rhombohedral LiSc2TaO6 (R3); optPBE-vdW; E_f -3.34 eV atom⁻¹
rhombohedral CdSbSe3 (R-3); HSE06+D3(BJ); E_f -0.27 eV atom⁻¹
Ba4Li3AgSb4 (Imm2); GGA-PBEsol; E_f -0.93 eV atom⁻¹
trigonal Na2HfAs2 (P-3m1); r²SCAN; E_f -0.75 eV atom⁻¹
rhombohedral BaSeSO6 (R3); rVV10; E_f -1.47 eV atom⁻¹
tetragonal Ti5Cu3 (P-4m2); GGA-PBEsol; E_f -0.05 eV atom⁻¹
orthorhombic In3Ga2As5 (Imm2); GGA-PBEsol; E_f -0.23 eV atom⁻¹
orthorhombic Ta3Al5 (Cmmm); GAM; E_f -0.22 eV atom⁻¹
trigonal Hg2Zn2S3Te (P3m1); mBEEF; E_f -0.41 eV atom⁻¹
TiAu2 (P4/nmm); PET-MAD-S 1.6 (machine-learned potential); E_f -0.32 eV atom⁻¹
trigonal Pb3Zr2HfO9 (P3m1); AM05 (remark: doubtful: it includes the strain energy of another functional's geometry); E_f -2.53 eV atom⁻¹
tetragonal VTaSi (P4/nmm); PET-OMAD-S (machine-learned potential); E_f -0.24 eV atom⁻¹
YNi4Sn (Cmmm); MS1; E_f -0.40 eV atom⁻¹
orthorhombic SrPbSn2O6 (Imm2); LDA (remark: doubtful: it includes the strain energy of another functional's geometry); E_f -2.20 eV atom⁻¹
tetragonal Ga4SiGeSe2 (I-4); r²SCAN; E_f -0.33 eV atom⁻¹
monoclinic Na4H2O2BrCl (Pm); PBEsol+D3(BJ); E_f -1.62 eV atom⁻¹
cubic MgZnNa2F6 (Fm-3m); HSE; E_f -2.96 eV atom⁻¹
trigonal NbW3S2Se6 (P3m1); r2SCAN+D3(BJ); E_f -0.78 eV atom⁻¹
rhombohedral HfSi3CGe3 (R3m); MS2 (remark: doubtful: it includes the strain energy of another functional's geometry); E_f 0.08 eV atom⁻¹
trigonal HfTiNS (P-3m1); LDA (remark: doubtful: it includes the strain energy of another functional's geometry); E_f -1.90 eV atom⁻¹
monoclinic GaScInN3 (P2/m); r²SCAN; E_f -0.68 eV atom⁻¹
tetragonal LiZn2GaS4 (I-42m); r2SCAN+D4; E_f -1.14 eV atom⁻¹
tetragonal Ta2NbC3 (P4/nmm); r²SCAN; E_f -0.72 eV atom⁻¹
MgAuCu2 (I-4m2); HSE (remark: doubtful: it includes the strain energy of another functional's geometry); E_f -0.24 eV atom⁻¹